Y2CuO2I3 (P4/nmm) by r2SCAN+rVV10 => net moment 0.0 μB per atom
BaEuO2 (P4/nmm) by r²SCAN (remark: the magnetic order is undecided) => net moment 0.0 μB per atom
orthorhombic Cs₂PtTe₂ (Immm) by rev-vdW-DF2 => net moment 0.0 μB per atom
orthorhombic Ba₂ScO₂(BO₃) (Ima2) by r²SCAN => net moment 0.0 μB per atom
hexagonal DyGa₂ (P6/mmm) by r²SCAN (remark: 4f moments left out) => net moment 0.0 μB per atom
tetragonal SmAuSb₂ (P4/nmm) by r2SCAN+rVV10 (remark: 4f moments left out) => net moment 0.0 μB per atom
RbNb(BO3)2 (R-3m) by r²SCAN => net moment 0.0 μB per atom
tetragonal BaAl₂Si₂ (I4/mmm) by r²SCAN => net moment 0.0 μB per atom